## ScNiRhCu (#47)
DFT-r2SCAN results
electrons per atom (filled shells, Cu 3d): 9.7
band centre from the Fermi level (filled shells, Cu 3d): -2.84 eV

## Ca3Al2N4 (#19)
DFT-r2SCAN results
electrons per atom (filled shells, Al 3p): 1.0
band centre from the valence band top (filled shells, Al 3p): -2.76 eV
electrons per atom (filled shells, N 2p): 4.7
band centre from the valence band top (filled shells, N 2p): -1.61 eV

## Sr2Cu4ZnGa3 (#115)
DFT-r2SCAN results
electrons per atom (filled shells, Ga 4p): 2.9
band centre from the Fermi level (filled shells, Ga 4p): -2.30 eV

## CsAgTiCl6 (P312)
r2SCAN+rVV10 results
electrons per atom (filled shells, Cs 5p): 6.0
band centre from the valence band top (filled shells, Cs 5p): -7.09 eV
electrons per atom (filled shells, Ag 4d): 9.9
band centre from the valence band top (filled shells, Ag 4d): -1.51 eV
electrons per atom (filled shells, Ti 3d): 2.4
electrons per atom (filled shells, Cl 3p): 5.5

## FeTaTe5 (Cmcm)
r2SCAN+rVV10 results
electrons per atom (filled shells, Te 5p): 4.2
band centre from the Fermi level (filled shells, Te 5p): -3.08 eV

## TlMnSnBr5 (#15)
r2SCAN+U+rVV10 results
electrons per atom (filled shells, Tl 6s): 2.0
band centre from the valence band top (filled shells, Tl 6s): -4.16 eV
electrons per atom (filled shells, Tl 6p): 0.8
electrons per atom (filled shells, Mn 3d): 5.2
band centre from the valence band top (filled shells, Mn 3d): -3.83 eV
electrons per atom (filled shells, Sn 5s): 2.0

## Ag12GaSn3 (P4/mmm)
DFT-r2SCAN results
electrons per atom (filled shells, Sn 5s): 1.7
band centre from the Fermi level (filled shells, Sn 5s): -7.43 eV
electrons per atom (filled shells, Sn 5p): 3.1
band centre from the Fermi level (filled shells, Sn 5p): -3.34 eV

## InTeSe (#14)
r2SCAN+rVV10 results
electrons per atom (filled shells, In 5s): 1.1
band centre from the valence band top (filled shells, In 5s): -6.01 eV
electrons per atom (filled shells, In 5p): 1.6
electrons per atom (filled shells, Te 5s): 1.8
band centre from the valence band top (filled shells, Te 5s): -10.67 eV
electrons per atom (filled shells, Te 5p): 4.3

## La2Au3Al4Sn (P-4m2)
DFT-r2SCAN results
electrons per atom (filled shells, La 5d): 2.3
band centre from the Fermi level (filled shells, La 5d): -2.26 eV
electrons per atom (filled shells, La 4f): 0.2
band centre from the Fermi level (filled shells, La 4f): -1.86 eV
electrons per atom (filled shells, Au 5d): 9.5
band centre from the Fermi level (filled shells, Au 5d): -5.49 eV

## La2SiO4Se (#57)
DFT-r2SCAN results
electrons per atom (filled shells, La 5d): 1.2
band centre from the valence band top (filled shells, La 5d): -4.10 eV
electrons per atom (filled shells, La 4f): 0.2
band centre from the valence band top (filled shells, La 4f): -3.22 eV
electrons per atom (filled shells, Si 3p): 0.8
band centre from the valence band top (filled shells, Si 3p): -6.13 eV

## La12Co6Au (#204)
DFT-r2SCAN results
electrons per atom (filled shells, La 5d): 2.3
band centre from the Fermi level (filled shells, La 5d): -1.50 eV
electrons per atom (filled shells, La 4f): 0.2
band centre from the Fermi level (filled shells, La 4f): -1.21 eV
electrons per atom (filled shells, Co 3d): 7.9
band centre from the Fermi level (filled shells, Co 3d): -1.72 eV

## LaCoNi (#187)
DFT-r2SCAN results
electrons per atom (filled shells, Ni 3d): 8.9
band centre from the Fermi level (filled shells, Ni 3d): -1.96 eV

## CsCeCdSe3 (#63)
r2SCAN+rVV10 results
electrons per atom (filled shells, Cs 5p): 6.0
band centre from the valence band top (filled shells, Cs 5p): -9.06 eV
electrons per atom (filled shells, Ce 5d): 1.8
electrons per atom (filled shells, Ce 4f): 1.3
band centre from the valence band top (filled shells, Ce 4f): -0.24 eV
electrons per atom (filled shells, Cd 4d): 10

## Pb3Po2I2 (#12)
r2SCAN+rVV10 results
electrons per atom (filled shells, Pb 6s): 2.0
band centre from the valence band top (filled shells, Pb 6s): -7.87 eV
electrons per atom (filled shells, Pb 6p): 1.8
electrons per atom (filled shells, Po 6p): 4.3
band centre from the valence band top (filled shells, Po 6p): -1.82 eV
electrons per atom (filled shells, I 5p): 5.3

## Li2Mn5O10 (#2)
r2SCAN+U results
electrons per atom (filled shells, Mn 3d): 4.9
band centre from the valence band top (filled shells, Mn 3d): -4.43 eV
electrons per atom (filled shells, O 2p): 5.0
band centre from the valence band top (filled shells, O 2p): -3.89 eV

## AcSb5O12 (#166)
DFT-r2SCAN results
electrons per atom (filled shells, Ac 6d): 1.0
band centre from the valence band top (filled shells, Ac 6d): -2.51 eV
electrons per atom (filled shells, Ac 5f): 0.4
band centre from the valence band top (filled shells, Ac 5f): -2.40 eV
electrons per atom (filled shells, Sb 5s): 1.0
band centre from the valence band top (filled shells, Sb 5s): -6.39 eV

## GdTl (#123)
DFT-r2SCAN results
electrons per atom (filled shells, Tl 6p): 2.1
band centre from the Fermi level (filled shells, Tl 6p): -1.82 eV

## La2Pd4InGa (#164)
DFT-r2SCAN results
electrons per atom (filled shells, In 5s): 1.2
band centre from the Fermi level (filled shells, In 5s): -6.12 eV
electrons per atom (filled shells, In 5p): 2.0
band centre from the Fermi level (filled shells, In 5p): -2.72 eV
electrons per atom (filled shells, Ga 4s): 1.2
band centre from the Fermi level (filled shells, Ga 4s): -6.60 eV

## Ni5AlSb (P4/mmm)
DFT-r2SCAN results
electrons per atom (filled shells, Ni 3d): 8.9
band centre from the Fermi level (filled shells, Ni 3d): -1.90 eV
electrons per atom (filled shells, Al 3p): 2.5
band centre from the Fermi level (filled shells, Al 3p): -4.18 eV
electrons per atom (filled shells, Sb 5s): 1.6
band centre from the Fermi level (filled shells, Sb 5s): -10.41 eV

## PaPd6Tl (#123)
DFT-r2SCAN results
electrons per atom (filled shells, Tl 6s): 1.4
band centre from the Fermi level (filled shells, Tl 6s): -7.00 eV
electrons per atom (filled shells, Tl 6p): 1.8
band centre from the Fermi level (filled shells, Tl 6p): -3.81 eV

## Cs2SbCl6 (#141)
r2SCAN+rVV10 results
electrons per atom (filled shells, Cs 5p): 6.0
band centre from the Fermi level (filled shells, Cs 5p): -7.65 eV
electrons per atom (filled shells, Sb 5s): 1.4
band centre from the Fermi level (filled shells, Sb 5s): -8.47 eV
electrons per atom (filled shells, Sb 5p): 2.1
electrons per atom (filled shells, Cl 3p): 5.5

## BaAu2Zn9 (#141)
DFT-r2SCAN results
electrons per atom (filled shells, Ba 5p): 6.0
band centre from the Fermi level (filled shells, Ba 5p): -13.42 eV
electrons per atom (filled shells, Au 5d): 9.8
band centre from the Fermi level (filled shells, Au 5d): -5.18 eV
electrons per atom (filled shells, Zn 3d): 10
band centre from the Fermi level (filled shells, Zn 3d): -7.50 eV

## K2NiF4-type Ba2ZrS4
r2SCAN+rVV10 results
electrons per atom (filled shells, Ba 5p): 6.0
band centre from the valence band top (filled shells, Ba 5p): -12.19 eV
electrons per atom (filled shells, Zr 4d): 2.7
electrons per atom (filled shells, S 3p): 5.1
band centre from the valence band top (filled shells, S 3p): -1.75 eV

## SnP2O7 (P21/c)
DFT-r2SCAN results
electrons per atom (filled shells, Sn 5s): 0.6
band centre from the valence band top (filled shells, Sn 5s): -8.07 eV
electrons per atom (filled shells, Sn 5p): 0.9
band centre from the valence band top (filled shells, Sn 5p): -5.47 eV
electrons per atom (filled shells, P 3p): 1.1
band centre from the valence band top (filled shells, P 3p): -5.19 eV

## BiGaO3 (#26)
DFT-r2SCAN results
electrons per atom (filled shells, Bi 6s): 1.7
band centre from the valence band top (filled shells, Bi 6s): -8.20 eV
electrons per atom (filled shells, Bi 6p): 1.3
band centre from the valence band top (filled shells, Bi 6p): -3.36 eV
electrons per atom (filled shells, Ga 4s): 0.5
band centre from the valence band top (filled shells, Ga 4s): -5.96 eV

## Ce3Pb3Sn4 (#65)
DFT-r2SCAN results
electrons per atom (filled shells, Pb 6p): 2.3
band centre from the Fermi level (filled shells, Pb 6p): -2.48 eV
electrons per atom (filled shells, Sn 5s): 1.5
band centre from the Fermi level (filled shells, Sn 5s): -6.95 eV
electrons per atom (filled shells, Sn 5p): 2.5
band centre from the Fermi level (filled shells, Sn 5p): -2.12 eV

## Ti3NiPd3As4 (#6)
DFT-r2SCAN results
electrons per atom (filled shells, Ti 3d): 2.9
band centre from the Fermi level (filled shells, Ti 3d): -2.27 eV
electrons per atom (filled shells, Ni 3d): 8.9
band centre from the Fermi level (filled shells, Ni 3d): -2.19 eV
electrons per atom (filled shells, Pd 4d): 9.1
band centre from the Fermi level (filled shells, Pd 4d): -3.97 eV

## Ba2Ir3InSn4 (#115)
DFT-r2SCAN results
electrons per atom (filled shells, Ba 5p): 6.0
band centre from the Fermi level (filled shells, Ba 5p): -13.30 eV
electrons per atom (filled shells, Ir 5d): 8.3
band centre from the Fermi level (filled shells, Ir 5d): -2.09 eV
electrons per atom (filled shells, In 5s): 1.1
band centre from the Fermi level (filled shells, In 5s): -6.22 eV

## Eu2Ir3Ga9 (#63)
DFT-r2SCAN results
electrons per atom (filled shells, Eu 5d): 2.1
band centre from the Fermi level (filled shells, Eu 5d): -3.27 eV
electrons per atom (filled shells, Eu 4f): 6.7
band centre from the Fermi level (filled shells, Eu 4f): -0.36 eV
electrons per atom (filled shells, Ir 5d): 8.0
band centre from the Fermi level (filled shells, Ir 5d): -2.89 eV

## PtSnSb (#10)
DFT-r2SCAN results
electrons per atom (filled shells, Sb 5s): 1.7
band centre from the Fermi level (filled shells, Sb 5s): -9.50 eV
electrons per atom (filled shells, Sb 5p): 3.2
band centre from the Fermi level (filled shells, Sb 5p): -3.39 eV

## GaGeF5 (#71)
DFT-r2SCAN results
electrons per atom (filled shells, Ge 4p): 0.7
band centre from the valence band top (filled shells, Ge 4p): -4.75 eV
electrons per atom (filled shells, F 2p): 5.6
band centre from the valence band top (filled shells, F 2p): -3.78 eV

## C5H7Cl2NO2 (#14)
r2SCAN+rVV10 results
electrons per atom (filled shells, C 2p): 2.6
band centre from the valence band top (filled shells, C 2p): -5.20 eV
electrons per atom (filled shells, H 1s): 0.5
band centre from the valence band top (filled shells, H 1s): -6.47 eV
electrons per atom (filled shells, O 2p): 4.8
band centre from the valence band top (filled shells, O 2p): -4.45 eV